First-principles data

When Ga2AlB2N5 in Imm2 is calculated with rVV10, the CBM effective mass is 0.46 m_0.

We ran PBE+U on BiNi₂NaO₄ in #129 and found that its a-axis length is 7.422 Å and its length of lattice vector c is 4.364 Å.